CdBr2 (P63mc), sheet, 2 layers; HSE06+D3; mean distance to the nearest neighbour: 2.793 Å; height between the outermost atoms: 9.612 Å; mean spacing of the layers: 6.495 Å
PrCrO4 (I41/amd, #141); SOGGA; density of states within about 0.4 eV of the Fermi level: 1.292 states/eV per atom; spin polarisation near the Fermi level: 98.30 %; largest spin moment on one atom: 1.765 μB
Sn2GeSi2 (C2/m); DFT-PBEsol; lowest optical phonon at the zone centre (negative if imaginary): 34.17 cm⁻¹
TiMoS2Se2 (Pm, #6), neutral S vacancy (site 2 of 4), 24-atom simulation cell; rVV10; density of states within about 0.4 eV of the Fermi level: 0.424 states/eV per atom
Mg5PdAl (P4/mmm); r²SCAN+rVV10; density of states within about 0.4 eV of the Fermi level: 0.329 states/eV per atom
SrRu2Ge2 (I4/mmm), (100) surface, 6.4 Å film; DFT-PBEsol; work function: 3.95 eV
Sr3In2Sn2(010) (Immm, #71), 9.8 Å thick; PET-MAD-S 1.6 (machine-learned potential); surface energy: 0.78 J/m2
LaSe2 (P21/c, #14); DFT-r2SCAN; shortest distance between two atoms: 2.475 Å